vdW-DF2 predicts that triclinic AsBiPSb (P1) (remark: doubtful: it includes the strain energy of another functional's geometry) has an energy of formation of 0.15 eV per atom.

HSE06 gives Pb4S3Se (P21/m) an energy of formation of -0.57 eV per atom.

PBEsol+D3(BJ) gives rhombohedral GeMg2O4 (R-3) (remark: doubtful: it includes the strain energy of another functional's geometry) an energy of formation of -2.31 eV per atom.

PET-MAD-S 1.6 (machine-learned potential) gives a freestanding sheet of In8S2Se3Te3 an energy of formation of -0.59 eV per atom.

r²SCAN gives orthorhombic NiPTa (Pnma) an energy of formation of -0.81 eV per atom.

r²SCAN gives rhombohedral In3N7Sc4 (R3) an energy of formation of -1.19 eV per atom.

MACE-MPA-0 (machine-learned potential) predicts that tetragonal Al5Co4Ni (P4/mmm) has an energy of formation of -0.62 eV per atom.

HSE06 gives orthorhombic CNb3 (Pmmn) (remark: doubtful: it includes the strain energy of another functional's geometry) an energy of formation of -0.44 eV per atom.

PBEsol predicts that orthorhombic CdCsF5Rb2 (Immm) has an energy of formation of -2.55 eV per atom.

PBEsol predicts that monoclinic SSe3Sr6Te2 (C2/m) has an energy of formation of -1.96 eV per atom.

optPBE-vdW gives CsNiC2N2Br (I4/mmm) an energy of formation of -0.45 eV per atom.

PBEsol predicts that rhombohedral Pt6Se5Te (R32) has an energy of formation of -0.09 eV per atom.

SevenNet-0 (machine-learned potential) gives hexagonal Ni3W (P63/mmc) an energy of formation of -0.18 eV per atom.

r²SCAN gives orthorhombic Ni3PtSi3Ti (Cmm2) an energy of formation of -0.39 eV per atom.

r2SCAN+D3(BJ) predicts that MgZn2Se3 (I-4m2) has an energy of formation of -1.03 eV per atom.

PBEsol predicts that tetragonal O4WZr (I41/amd) has an energy of formation of -2.45 eV per atom.